Calculated properties

Task: estimate the harmonic transition-state theory on RPBE//rev-vdW-DF2 result for the bimolecular surface reaction of RhF₅ and AlH₃F adsorbates to RhHF₅ and AlH₂F adsorbates on the (111) face of rhodium (remark: a much lower path may exist; only an estimate, as no saddle converged; further bonds break past the saddle).
Answer: log10 of the forward rate constant in s⁻¹ (200 °C, per site at unit coverages) -9.8, log10 of the forward rate constant in s⁻¹ (300 °C, per site at unit coverages) -5.8 and log10 of the forward rate constant in s⁻¹ (400 °C, per site at unit coverages) -3.0

Q: What does harmonic transition-state theory on rev-vdW-DF2 give for the dissociation of adsorbed PO into adsorbed O and P on Mo(321) (remark: this method missed its lab check on barriers)?
A: The log10 of the forward rate constant in s⁻¹ (200 °C) is 12.8, the log10 of the forward rate constant in s⁻¹ (300 °C) is 12.8, the log10 of the forward rate constant in s⁻¹ (400 °C) is 12.8 and the log10 of the backward rate constant in s⁻¹ (300 °C, per site at unit coverages) is 0.3.

Q: What does harmonic transition-state theory on r2SCAN+rVV10//rev-vdW-DF2 give for the reaction CCHC(C)CHCCHC* → CHCCHC(C)CHC* + C* on Ru(10-11) (remark: the same calculation in rev-vdW-DF2 missed its lab check on barriers)?
A: The log10 of the forward rate constant in s⁻¹ (200 °C) is 1.2, the log10 of the forward rate constant in s⁻¹ (300 °C) is 3.3, the log10 of the forward rate constant in s⁻¹ (400 °C) is 4.8 and the log10 of the backward rate constant in s⁻¹ (300 °C, per site at unit coverages) is -0.8.

Q: What does harmonic transition-state theory on r2SCAN+rVV10//rev-vdW-DF2 give for the reaction Ni(iPr-amd)* → Ni* + iPr-amd* on Ni/Si-terminated NiSi(111) (iPr-amd: N,N'-diisopropylacetamidinate) (remark: the same calculation in rev-vdW-DF2 missed its lab check on barriers; DFT didn't follow the whole path)?
A: The log10 of the forward rate constant in s⁻¹ (200 °C) is -1.6, the log10 of the forward rate constant in s⁻¹ (300 °C) is 0.9, the log10 of the forward rate constant in s⁻¹ (400 °C) is 2.7 and the log10 of the backward rate constant in s⁻¹ (300 °C, per site at unit coverages) is 0.3.

Q: What does harmonic transition-state theory on rev-vdW-DF2 give for the surface reaction CHCHCHC_ads → CHCHC_ads + CH_ads over Ir(111) (remark: this method missed its lab check on barriers)?
A: The log10 of the forward rate constant in s⁻¹ (200 °C) is 4.4, the log10 of the forward rate constant in s⁻¹ (300 °C) is 5.9, the log10 of the forward rate constant in s⁻¹ (400 °C) is 7.1 and the log10 of the backward rate constant in s⁻¹ (300 °C, per site at unit coverages) is 3.3.

Q: What does harmonic transition-state theory on rev-vdW-DF2 give for the reaction RuCl₄* + Al* → RuCl₃* + AlCl* on Al-terminated RuAl(100) (remark: this method missed its lab check on barriers; the saddle is only one stage's, and another may be higher; DFT didn't follow the whole path)?
A: The log10 of the forward rate constant in s⁻¹ (200 °C, per site at unit coverages) is 8.4, the log10 of the forward rate constant in s⁻¹ (300 °C, per site at unit coverages) is 9.2 and the log10 of the forward rate constant in s⁻¹ (400 °C, per site at unit coverages) is 9.7.

Task: estimate the harmonic transition-state theory on rev-vdW-DF2 result for the reaction cod* + O* → cyclo[CH2CH2CHCHCH2CHCHCH]* + OH* on Cu(111) (cod: 1,5-cyclooctadiene) (remark: this method missed its lab check on barriers).
Answer: log10 of the forward rate constant in s⁻¹ (200 °C, per site at unit coverages) 7.5, log10 of the forward rate constant in s⁻¹ (300 °C, per site at unit coverages) 8.3, log10 of the forward rate constant in s⁻¹ (400 °C, per site at unit coverages) 8.9 and log10 of the backward rate constant in s⁻¹ (300 °C, per site at unit coverages) 7.1